| crystal | space group | theory | incompressibility [GPa] |
|---|---|---|---|
| MgHg₁₂ | Im3̄, #204 | GGA-PBEsol | 43 |